When LiFeSe2O6 [#122] is calculated with r2SCAN+U and HSE06, the elastic constant C11 is 116 GPa, the elastic constant C12 is 20.9 GPa, the elastic constant C13 is 17.2 GPa, the elastic constant C33 is 76.2 GPa, the elastic constant C44 is 23.1 GPa and the elastic constant C66 is 10.2 GPa.
When CrGaCoO4 [#91] is calculated with HSE06 hybrid DFT, the optical dielectric constant is 4.23, the optical refractive index is 2.06, the n_max − n_min is 0.006, the sub-bandgap reflectance is 0.120 and the αe is 9.05 Å³ per formula unit.
When Sc2Pt [Pnma] is calculated with r2SCAN meta-GGA, the ΔSC is 0.093 meV, the London penetration length is 110 nm, the ξ is 290 nm, the Sommerfeld constant γ including the electron-phonon factor (1 + λ) is 11 mJ/(K² mol of formula units), the DOS at EF summed over both spin channels is 1.01 per eV per atom and the unscreened plasma energy ħω_pl is 2.2 eV.
When K3Fe2O4 [Fdd2] (at 300 K) is calculated with r2SCAN+U, the wavenumber below which modes carry 50% of the heat in a polycrystal with 100 nm grains is 65 cm⁻¹ and the wavenumber below which modes carry 90% of the heat in a polycrystal with 100 nm grains is 167 cm⁻¹.
When PdNi2 [#71] is calculated with r2SCAN meta-GGA (remark: In frozen waves, with the same functional and other k-points, the mode nearest to the one at 249i cm⁻¹ lies at 106, so that frequency is doubtful), the percent a-axis strain at 1% volumetric strain is 0.32, the percentage b-axis strain at 1% volumetric strain is 0.35 and the linear strain along c (%) per 1% increase in volume is 0.34.
We ran r2SCAN+rVV10 on Sn4CaSe6 [#1] and found that its polar well depth ΔE per atom (upper bound) is -3.8 meV per atom and its energy of the nonpolar reference structure relative to the polar phase is -3.8 meV per atom.
We ran r2SCAN+U on MnTiO3 [Cmcm] and found that its rms displacement of O along the a axis at 298 K is 0.117 Å, its root-mean-square displacement of oxygen atoms along b at 298 K is 0.113 Å and its u_rms of O along c at 298 K is 0.114 Å.
We ran r2SCAN meta-GGA on Ni3MgB2 [#181] (remark: may be too low, without LO-TO splitting) and found that its high-frequency edge of the phonon DOS is 722 cm⁻¹.